At the optB88-vdW//r²SCAN+rVV10 level, (cyclopentadienyl)tris(dimethylamido)hafnium adsorbed on a full inhibitor layer of octylphosphonic acid (bound by OctPO3H2 + OH* → PC8H17O3* + H* + H2O; 5.0 per nm²) on OH-terminated amorphous HfO₂ (6.7 OH nm⁻²) (1.19 nm² supercell) (remark: not checked against measurements; one patch of a glass that a learned potential made; the reference layer relaxed to a lower form) shows a non-dissociative adsorption energy (negative if bound) of -0.87 eV.
According to rev-vdW-DF2//r²SCAN+rVV10, dimethylbis(methylcyclopentadienyl)hafnium adsorbed on a full inhibitor layer of aniline (bound by aniline → C6H6N* + ½ H2; 5.4 per nm²), less one molecule per cell, on bare Cu(111) (1.48 nm² cell) (remark: not checked against measurements) has a non-dissociative adsorption energy (negative if bound) of -0.61 eV.
At the optB88-vdW//r²SCAN+rVV10 level, tris(methylcyclopentadienyl)yttrium adsorbed on TiN(100) (clean surface) (1.16 nm² supercell) (remark: not checked against measurements) shows a non-dissociative adsorption energy (negative if bound) of -1.16 eV.
According to RPBE//r²SCAN+rVV10, H2 adsorbed on a full inhibitor layer of (diethylamino)trimethylsilane (bound by SiMe3(NEt2) → SiC7H18N* + ½ H2; 1.9 per nm²) on bare Ru(0001) slab (1.57 nm² supercell) (remark: r2SCAN+rVV10 missed its lab check on layers' densities and losses; includes a rearrangement of the surface; the adsorbed molecule has a nearly broken bond) has a non-dissociative adsorption energy (negative if bound) of 0.09 eV.
At the r²SCAN+rVV10 level, tricarbonyl(cycloheptatriene)molybdenum adsorbed on a full inhibitor layer of butanethiol (bound by BuSH → C4H9S* + ½ H2; 6.1 per nm²) on bare W(110) slab (1.48 nm² supercell) (remark: not checked against measurements; its electronic state is in doubt) shows a non-dissociative adsorption energy (negative if bound) of -0.45 eV.
According to optB88-vdW//r²SCAN+rVV10, bis(cyclopentadienyl)ruthenium adsorbed on dried a-SiO₂ substrate with strained Si exposed at the surface and free OH at 1.4 groups/nm² (1.45 nm² supercell) (remark: not checked against measurements; one patch of a glass that a learned potential made; the slab has a lower form) has a non-dissociative adsorption energy (negative if bound) of -0.94 eV.